{"formula": "AuSn3As", "sg": "C2/m", "xc": "r2SCAN+rVV10", "average Bader volume of Au [Å3]": 26.6, "average Bader volume of Sn [Å3]": 26.1, "average Bader volume of As [Å3]": 33.5}
{"formula": "Y2Ru2Ga2C", "sg": "C2/m", "xc": "DFT (r2SCAN)", "average Bader volume of Y [Å3]": 15.6, "average Bader volume of Ru [Å3]": 20.5, "average Bader volume of Ga [Å3]": 19.5, "average Bader volume of C [Å3]": 12.8}